Simulation summary

PET-OMAD-S (machine-learned potential) run on TiMo₂ in I4/mmm (remark: without LO-TO splitting) finished: highest Γ-point phonon frequency = 275 cm^-1